Computed values

amorphous form of In2O3, In atom (bonded to 5 O at 2.07 to 2.38 Å), defect-free quenched configuration #4 by HSE06 on r²SCAN geometries (remark: such values missed their lab check, which had only other elements; a learned potential made the glass) -> C_Q(¹¹⁵In) 283 MHz